Computed values

| crystal | case | method | remark | result |
|---|---|---|---|---|
| polar Pca2₁ ZrO2 containing Pr on 6.25% of cation sites together with compensating O-site vacancies on 1.56% of O sites | zero stress, one Zr30Pr2O63 special quasirandom structure (SQS) | r2SCAN+rVV10 | not checked against measurements | unit-cell edge length a 5.297 Å; lattice constant b 5.084 Å; lattice constant c 5.123 Å |
| the aqueous cleavage of the Si-H bond of Si(GeH3)F2-H (a cluster model of SiGe) by F⁻ | 3 further explicit waters, etchant at 1 mol/L, associative path | ωB97M-V/SMD//B3LYP-D4 | this method missed its lab check; the change with temperature is unreliable | Gibbs free energy barrier at 80 °C (largest rise from the reactants or any preceding minimum) 83.4 kJ/mol; log10 of the reaction rate per bond in 1/s from the Eyring equation at 80 °C with 1 M etchant 0.5 |
| unfunctionalized Cu2O(111) | ordered monolayer of the alcohol C4H10O (R-OH → RO* + H*, R = butyl, H* on a surface anion) | rev-vdW-DF2 | this kind of calculation missed its lab check; a non-stoichiometric surface may be more stable; at one density or more, not every molecule is bonded to the surface; at one density or more, protons moved, so the layer isn't quite the equation's product; at one density or more, includes a rearrangement of the surface | preferred areal density based on per-molecule energy (3.23 versus 4.84) 3.23 molecules/nm² |
| single Fe atom on free-standing graphene with an O-doped divacancy (4 rim C atoms replaced by O) | at the saddle point for penetration through the sheet | r2SCAN+rVV10 | a lower path may be missing | magnitude of z relative to the sheet midplane 0.31 Å; Bader charge on the Fe atom 1.20 e; Hirshfeld spin moment of Fe 2.41 μB; net spin magnetization 2 μB; closest Fe–O distance 1.76 Å; closest Fe–C distance 1.88 Å |